Simulation summary

| formula | case | method | remark | result |
|---|---|---|---|---|
| 2H-WSe$_2$ (P63/mmc) with 6.25% of the Se atoms replaced by Cl (2.0×10²¹ cm⁻³) | bulk layered crystal, periodic array of neutral dopants, at the undoped r2SCAN+rVV10 lattice, no spin-orbit coupling | r2SCAN on r2SCAN+rVV10 geometries | not checked against measurements | rigid-band E$_F$ − E$_{CBM}$ of the pure host at equal electron concentration 0.292 eV; D(E$_F$) for rigid bands of the pure host at matched electron density 1.6e+22 per eV per cm³ |
| GaN:Hf (P63mc, [Hf] = 2.7×10²¹ cm⁻³, 6.25% of Ga sites) | periodic array of neutral dopants, at the undoped r2SCAN lattice, no spin-orbit coupling | DFT-r2SCAN | not checked against measurements; the Fermi level is uncertain | height of the Fermi level above the conduction band bottom 1.792 eV |
| 2H-MoTe$_2$:I (P63/mmc, [I] = 2.6×10²⁰ cm⁻³, 1% of Te sites) | bulk layered crystal, periodic array of neutral dopants, at the undoped r2SCAN+rVV10 lattice, no spin-orbit coupling | LAK on r2SCAN+rVV10 geometries | not checked against measurements | rigid-band E$_F$ − E$_{CBM}$ of the pure host at equal electron concentration 0.078 eV; D(E$_F$) for rigid bands of the pure host at matched electron density 5.1e+21 per eV per cm³ |
| α-Ga2O3 (R-3c) with Ta on 6.25% of the Ga sites (2.6×10²¹ cm⁻³) | periodic array of neutral dopants, at the undoped r2SCAN lattice, no spin-orbit coupling | TASK on r2SCAN geometries | not checked against measurements; the band is ill-defined, so it's taken as rigid; dopant states pin the Fermi level, so the carrier count is an estimate | height of the Fermi level above the conduction band bottom 0.478 eV |
| AlP (F-43m) with S replacing 3.12% of the P atoms (7.6×10²⁰ cm⁻³) | periodic array of neutral dopants, at the undoped r2SCAN lattice, no spin-orbit coupling | DFT-r2SCAN | not checked against measurements | height of the Fermi level above the conduction band bottom 0.340 eV |
| wurtzite CdSe (P63mc) with Br on 6.25% of the Se sites (1.1×10²¹ cm⁻³) | periodic array of neutral dopants, at the undoped r2SCAN+rVV10 lattice, no spin-orbit coupling | LAK on r2SCAN geometries | not checked against measurements | height of the Fermi level above the conduction band bottom 1.374 eV |
| BAs:Ge (F-43m, [Ge] = 1.1×10²¹ cm⁻³, 3.12% of the B sublattice) | periodic array of neutral dopants, at the undoped r2SCAN lattice, no spin-orbit coupling | HSE06 on r2SCAN geometries | not checked against measurements | rigid-band E$_F$ − E$_{CBM}$ of the pure host at equal electron concentration 0.307 eV; D(E$_F$) for rigid bands of the pure host at matched electron density 6.7e+21 per eV per cm³ |
| wurtzite CdSe (P63mc) with Cl on 1.39% of the Se sites (2.4×10²⁰ cm⁻³) | periodic array of neutral dopants, at the undoped r2SCAN+rVV10 lattice, no spin-orbit coupling | TASK on r2SCAN geometries | not checked against measurements | E$_F$ relative to the CB edge (undoped host, equal number of excess electrons, jellium countercharge) 0.687 eV |
| Zr_Ga-doped α-Ga$_2$O$_3$ (R-3c) at 3.12% Ga-site occupancy (1.3×10^21 cm^-3) | periodic array of neutral dopants, at the undoped r2SCAN lattice, no spin-orbit coupling | TASK on r2SCAN geometries | not checked against measurements | rigid-band E$_F$ − E$_{CBM}$ of the pure host at equal electron concentration 1.208 eV; D(E$_F$) for rigid bands of the pure host at matched electron density 2e+21 per eV per cm³ |
| Zn$_2$SnO$_4$ (P$_{4122}$) with F/(F+O) = 1.56% (7.7×10²⁰ cm⁻³) | periodic array of neutral dopants, site beside 3 Zn and 1 Sn, at the undoped r2SCAN lattice, site symmetry 1, no spin-orbit coupling | DFT-r2SCAN | not checked against measurements; another form is close in energy, and other methods may prefer it | height of the Fermi level above the conduction band bottom 0.958 eV |
| InSb (F-43m) with Sn replacing 3.12% of the In atoms (4.5×10²⁰ cm⁻³) | periodic array of neutral dopants, at the undoped r2SCAN+rVV10 lattice, no spin-orbit coupling | HSE06 on r2SCAN geometries | not checked against measurements | rigid-band E$_F$ − E$_{CBM}$ of the pure host at equal electron concentration 0.979 eV; D(E$_F$) for rigid bands of the pure host at matched electron density 2.5e+21 per eV per cm³ |
| sulfur-doped c-BN (F-43m) (S on 1.56% of N sites, 1.3×10²¹ S atoms per cm³) | periodic array of neutral dopants, at the undoped r2SCAN lattice, no spin-orbit coupling | TASK on r2SCAN geometries | not checked against measurements | height of the Fermi level above the conduction band bottom 0.488 eV |